Simulation summary

Q: What does r2SCAN+rVV10 give for the reaction N-H* + Hf(NO3)4 → N-Hf(NO3)3* + HNO3 on amorphous Si$_3$N$_4$ film surface with NH$_2$ and NH site densities of 4.3 and 4.3 nm⁻², respectively (supercell area of 1.16 nm²) (remark: its edge-sharing tetrahedra may be unusually reactive; one patch of a glass that a learned potential made; the slab has a lower form)?
A: The length of the new Hf-N bond in the product is 2.04 Å.